Calculated properties

yttrium nickel silicide Y₂NiSi (Amm2) | MACE-MPA-0 (machine-learned potential) | shear modulus (Hill average) 31.35 GPa | Young's modulus (Hill average) 82.08 GPa | Poisson's ratio (Hill average) 0.309 | longitudinal speed of sound in a polycrystal 4.702 km/s | transverse speed of sound in a polycrystal 2.473 km/s | elastic Debye temperature 296.4 K
K3RbCu2Sb2 (Pm) | MACE-MPA-0 (machine-learned potential) | shear modulus (Hill average) 8.90 GPa | Young's modulus (Hill average) 23.29 GPa | Poisson's ratio (Hill average) 0.309 | longitudinal speed of sound in a polycrystal 3.026 km/s | transverse speed of sound in a polycrystal 1.593 km/s | elastic Debye temperature 163.8 K
RbClF₂ (C2/m) | r²SCAN | shear modulus (Hill average) 4.07 GPa | Young's modulus (Hill average) 10.99 GPa | Poisson's ratio (Hill average) 0.350 | longitudinal speed of sound in a polycrystal 2.542 km/s | transverse speed of sound in a polycrystal 1.220 km/s
hafnium nickel arsenide HfNi₂As₂ (P-3m1) | PET-OMat-S (machine-learned potential) | shear modulus (Hill average) 17.41 GPa | Young's modulus (Hill average) 50.11 GPa | elastic constant C11 218.6 GPa | elastic constant C12 112.5 GPa | elastic constant C13 97.71 GPa | elastic constant C33 194.3 GPa
SrMgSe2 (R3m) | PET-MAD-S 1.6 (machine-learned potential) | shear modulus (Hill average) 30.34 GPa | Young's modulus (Hill average) 76.12 GPa | elastic constant C11 90.78 GPa | elastic constant C12 37.85 GPa | elastic constant C13 20.81 GPa | elastic constant C33 126.0 GPa
HfZr3Pt2 (P4mm) | PET-OMat-S (machine-learned potential) | shear modulus (Hill average) 50.19 GPa | Young's modulus (Hill average) 134.5 GPa | elastic constant C11 218.8 GPa | elastic constant C12 121.7 GPa | elastic constant C13 112.4 GPa | elastic constant C33 154.0 GPa
intermetallic Mg₄RhNi (P4/mmm) | SevenNet-l3i5 (machine-learned potential) | shear modulus (Hill average) 21.58 GPa | Young's modulus (Hill average) 56.87 GPa | elastic constant C11 90.18 GPa | elastic constant C12 55.66 GPa | elastic constant C13 49.54 GPa | elastic constant C33 45.35 GPa
Mg₄N₂Se (Cmcm) | PET-OMat-S (machine-learned potential) | shear modulus (Hill average) 51.51 GPa | Young's modulus (Hill average) 129.3 GPa | Poisson's ratio (Hill average) 0.255 | longitudinal speed of sound in a polycrystal 6.801 km/s | transverse speed of sound in a polycrystal 3.901 km/s | elastic Debye temperature 531.4 K
Ca₃GeO₅ (P-43m) | SevenNet-l3i5 (machine-learned potential) | shear modulus (Hill average) 24.71 GPa | Young's modulus (Hill average) 68.02 GPa | elastic constant C11 116.0 GPa | elastic constant C12 79.68 GPa | elastic constant C44 30.36 GPa | Poisson's ratio (Hill average) 0.377
AuS2Cl (C2221) | PET-OMat-S+D3(BJ) (machine-learned potential) | shear modulus (Hill average) 8.15 GPa | Young's modulus (Hill average) 21.39 GPa | Poisson's ratio (Hill average) 0.312
intermetallic ZrPt₂Cu (I4/mmm) | EAM (force field) (remark: doubtful: it relaxed to a cell whose proportions differ from the given one's by over 8%) | shear modulus (Hill average) 31.32 GPa | Young's modulus (Hill average) 88.33 GPa | elastic constant C11 198.3 GPa | elastic constant C12 180.7 GPa | elastic constant C13 144.9 GPa | elastic constant C33 167.3 GPa
CaAl₂Ge₂O₈ (P-3) | rigid-ion Morse (force field) | shear modulus (Hill average) 42.99 GPa | Young's modulus (Hill average) 113.2 GPa | elastic constant C11 179.4 GPa | elastic constant C12 92.95 GPa | elastic constant C13 52.70 GPa | elastic constant C33 172.9 GPa
KLi₆PO₆ (R-3m) | PET-OMAD-S (machine-learned potential) | shear modulus (Hill average) 65.80 GPa | Young's modulus (Hill average) 162.3 GPa | elastic constant C11 188.0 GPa | elastic constant C12 66.44 GPa | elastic constant C13 44.78 GPa | elastic constant C33 226.2 GPa
Mg2HfRh4In (P4/mmm) | PET-OMat-S (machine-learned potential) | shear modulus (Hill average) 69.35 GPa | Young's modulus (Hill average) 179.2 GPa | elastic constant C11 240.5 GPa | elastic constant C12 88.51 GPa | elastic constant C13 103.9 GPa | elastic constant C33 219.5 GPa
titanium vanadium carbide TiV₂C₂ (Immm) | SevenNet-l3i5 (machine-learned potential) | shear modulus (Hill average) 106.5 GPa | Young's modulus (Hill average) 274.7 GPa | Poisson's ratio (Hill average) 0.290 | longitudinal speed of sound in a polycrystal 8.308 km/s | transverse speed of sound in a polycrystal 4.517 km/s | elastic Debye temperature 673.4 K
intermetallic LaIrAl₅ (P4/mmm) | PET-OMAD-S (machine-learned potential) | shear modulus (Hill average) 62.38 GPa | Young's modulus (Hill average) 153.7 GPa | elastic constant C11 185.3 GPa | elastic constant C12 43.10 GPa | elastic constant C13 52.21 GPa | elastic constant C33 196.9 GPa
calcium platinum phosphide CaPtP (P6₃/mmc) | PET-OMAD-S (machine-learned potential) | shear modulus (Hill average) 44.21 GPa | Young's modulus (Hill average) 114.8 GPa | elastic constant C11 219.1 GPa | elastic constant C12 124.7 GPa | elastic constant C13 40.04 GPa | elastic constant C33 104.6 GPa
intermetallic TiNiCuAl (F-43m) | MACE-MPA-0 (machine-learned potential) | shear modulus (Hill average) 59.51 GPa | Young's modulus (Hill average) 157.7 GPa | elastic constant C11 187.8 GPa | elastic constant C12 131.4 GPa | elastic constant C44 97.60 GPa | Poisson's ratio (Hill average) 0.325
BaPbC₄N₄S₄ (C2) | PBEsol | shear modulus (Hill average) 10.30 GPa | Young's modulus (Hill average) 26.83 GPa | highest zone-centre vibration of the computed cell 2041 cm⁻¹ | energy of mixing from PbC2N2S2 and BaC2N2S2 in the C2/c structure 5.419 meV/atom | Poisson's ratio (Hill average) 0.302 | longitudinal speed of sound in a polycrystal 3.235 km/s
Be₂Mg₂SeTe₃ (P-4m2) | PBEsol | shear modulus (Hill average) 18.37 GPa | Young's modulus (Hill average) 49.01 GPa | elastic constant C11 83.15 GPa | elastic constant C12 21.10 GPa | elastic constant C13 38.97 GPa
intermetallic Nb₄Ru (I4/m) | PET-MAD-S 1.6 (machine-learned potential) | shear modulus (Hill average) 55.83 GPa | Young's modulus (Hill average) 148.2 GPa | elastic constant C11 218.5 GPa | elastic constant C12 100.6 GPa | elastic constant C13 101.0 GPa | elastic constant C33 245.9 GPa
intermetallic BaLaAuGa (F-43m) | PET-OMat-S (machine-learned potential) | shear modulus (Hill average) 11.73 GPa | Young's modulus (Hill average) 32.22 GPa | elastic constant C11 54.66 GPa | elastic constant C12 36.44 GPa | elastic constant C44 13.89 GPa | Poisson's ratio (Hill average) 0.374
lutetium scandium aluminum oxide LuScAl₂O₆ (R3) | MACE-MPA-0 (machine-learned potential) | shear modulus (Hill average) 94.90 GPa | Young's modulus (Hill average) 237.8 GPa | elastic constant C11 354.7 GPa | elastic constant C12 159.7 GPa | elastic constant C13 80.72 GPa | elastic constant C33 191.9 GPa
AgInSe₂O₈ (C2/m) | PBEsol | shear modulus (Hill average) 18.85 GPa | Young's modulus (Hill average) 48.29 GPa | Poisson's ratio (Hill average) 0.281 | longitudinal speed of sound in a polycrystal 3.601 km/s | transverse speed of sound in a polycrystal 1.986 km/s